Computed values

a-InGaZnO4 obtained at a quenching rate of 3 K ps⁻¹, O atom (bonded to 3 In and 1 Ga; 3.85 Å from the defect) at interstitial H (charge +1; as a hydroxyl; nearest metals Ga at 2.3 Å, Ga at 2.4 Å, In at 2.6 Å, Ga at 3.0 Å and Ga at 3.0 Å)
functional: r²SCAN
remark: such values missed their lab check; a learned potential made the glass
¹⁷O C_Q: 4.27 MHz
EFG tensor asymmetry: 0.43